{"compound": "amorphous SiO2 with 4.1 OH per nm²", "system": "etch step (*O)2SiF2 + HF(g) + NH3(g) → (*O)SiF3 + *OH + NH3(g) (HF breaking the Si-O back bond, with NH3 as the proton's relay; once the site has reacted with 1 HF), at a site where one Si atom starts bonded to F at 1.57, F at 1.57, O at 1.61, O at 1.61 Å, 1.45 nm² cell", "method": "ωB97M-V//r2SCAN+rVV10 with a CCSD(T) cluster correction", "remark": "not checked against measurements; a proton is already shared or passed in the adsorbed state; one patch of a glass that a learned potential made; one site of one small amorphous model; the surface is metastable, as it has a lower form", "co-adsorption energy of both molecules before reaction (negative if bound) [eV]": -1.36}